formula; symmetry; case; theory; remark; result; measured
thallium niobium sulfide (Tl₃NbS₄); I4̄3m, no. 217; temperature: 600, doping: 21; a relaxation time of 10 fs in r2SCAN with spin-orbit coupling; -; "peak thermoelectric power factor (PF) for electrons at 600 K with a constant relaxation time of 10 fs 20.4 μW/(cm K²); (S²σ)_max for hole doping (CRTA, τ = 10 fs, T = 600 K) 45.1 μW/(cm K²)"; -
thallium sulfide (Tl₂S); P4₂/mnm, no. 136; -; rev-vdW-DF2; -; heat of formation -0.1 eV atom⁻¹; Tl2S (R-3): formation enthalpy = -97.1 kJ/mol (298 K)
hafnium iridium bismuth arsenide (Hf₂Ir₂BiAs); P4̄m2, no. 115; -; r2SCAN+rVV10; -; average volume per atom 20 Å³/atom; -
SnS2; Pc; -; HSE06+D3; -; magnetic moment 0.0 μ_B/atom; -
lithium iron phosphide (LiFe₂P₂); I4/mmm, no. 139; -; r²SCAN; the magnetic order is undecided; "maximum magnetic moment on an individual atom 0.86 μ_B; μ_0M 0.31 T; absolute DOS spin polarization at E_F 6 %; FM stabilisation energy against the most favourable competing order 4 meV per magnetic atom"; -
HgCdSiSe₄; I4̄, no. 82; -; r2SCAN+rVV10; -; "calculated density 6.05 g/cm³; decomposition energy (negative if stable) 4 meV/atom; atomisation energy per atom 3.03 eV atom⁻¹"; -
thorium tin antimonide (ThSnSb); P4/nmm, no. 129; -; r2SCAN+rVV10; -; "calculated density 8.95 g/cm³; decomposition energy (negative if stable) 31 meV/atom; atomisation energy per atom 4.98 eV atom⁻¹; D(E_F) 0.60 per eV per atom"; -
SnICl; Pca21; -; r2SCAN+rVV10; -; "frequency of the lowest Γ-point optical mode 30 cm^-1; highest Γ-point phonon frequency including LO–TO splitting 258 cm^-1; lowest principal value of static ε_r 14.21"; -
La₂HgO₂Se₂; P4₂/nmc, no. 137; -; r²SCAN; -; static relative permittivity 24; -
NaOH·H₂O; Pna2₁, no. 33; -; r²SCAN; -; average volume per atom 9 Å³/atom; -
Ni-Zn compound Ni₃Zn₅; Cmmm, no. 65; -; r2SCAN, from the optical spectrum; -; free-carrier plasma frequency ω_p 5.67 eV; -
KHBr₂; P4/mbm, no. 127; -; r2SCAN+rVV10; -; average volume per atom 27 Å³/atom; -
barium iridium nitride (Ba₃IrN₃); P6₃/m, no. 176; -; r2SCAN+rVV10; -; average volume per atom 22 Å³/atom; -
Mg₂P₂Se₆; P3̄1m, no. 162; -; r2SCAN+rVV10; -; "largest principal effective mass of holes 2.35 m0; energy separation between the highest and second-highest valence bands at the VBM k-point 0.66 eV; smallest vertical gap to the next band up among states near the conduction band edge 0.04 eV; minimum splitting between the top two valence bands near the VBM 0.44 eV"; -
SiB₂O₅; C2, no. 5; -; r2SCAN+rVV10; -; average volume per atom 14 Å³/atom; -
La-Au-Cd compound LaAuCd; P6̄2m, no. 189; (112̄1) surface plane; r²SCAN; -; surface energy σ 0.9 J m-2; -
Y-Pt-Ag compound Y₂PtAg; Fm3̄m, no. 225; -; r²SCAN; -; "hyperbolic bandwidth 0.00 eV; chroma C* 20; CIELAB lightness 65; CIE a* 15; CIELAB b* 12; minimum plasma energy over polarizations 5.22 eV"; -
Ba₃MgTe₂F₄; I4̄m2, no. 119; -; r²SCAN; -; calculated Kane parameter E_p for the transition across the lowest direct bandgap 0.00 eV; -
scandium titanium oxide (ScTi₂O₃); P6̄2m, no. 189; -; r2SCAN+rVV10; -; "calculated density 4.89 g/cm³; decomposition energy (negative if stable) 209 meV/atom; atomisation energy per atom 6.65 eV atom⁻¹; D(E_F) 0.34 per eV per atom"; -
ordered BiI₀.₅Br₀.₅; C2/m, no. 12; -; r2SCAN+D4; -; "inter-chain binding energy per unit length 206 meV/Å; interchain binding energy without dispersion correction 78 meV/Å"; -
Hf-Zr-Ir-Al compound Hf₃Zr₃IrAl₂; P6̄2m, no. 189; -; r2SCAN, at 300 K with vibrations; -; equilibrium volume at room temperature (r2SCAN + phonons) 20.70 Å³/atom; -
LiMgGa; P-62m; -; GGA-PBEsol; -; heat of formation -0.2 eV atom⁻¹; -
NaBaIrH6; F-43m; -; r²SCAN; -; "calculated density 5.04 g/cm³; decomposition energy (negative if stable) -28 meV/atom; atomisation energy per atom 3.32 eV atom⁻¹"; -
NbCoP; Pnma; -; GGA-PBEsol; -; magnetic moment 0.0 μ_B/atom; -